Simulation summary

LiScAgAl (space group I4̄m2) by GGA-PBEsol => V/N 16 Å³/atom